Computed values

Formula  Symmetry  Case  Functional  Cell volume per atom [Å^3/atom]
AgCdAlTe$_{3}$  Cm  +1.6% (001) biaxial strain  PET-MAD-S 1.6 (machine-learned potential)  33